{"compound": "solid Sc(C13H28N3)3 (C13H28N3 has SMILES CC(C)N=C([N-]C(C)C)N(C(C)C)C(C)C)", "system": "molecular crystal, space group P21/c, Z = 4 in the primitive cell, hypothetical structure based on the Ce analogue", "method": "rev-vdW-DF2", "⟨Sc–N⟩ [Å]": 2.250, "shortest intermolecular C···H distance [Å]": 2.70, "shortest intermolecular hydrogen–hydrogen contact distance [Å]": 2.15, "shortest intermolecular carbon–carbon contact distance [Å]": 3.51}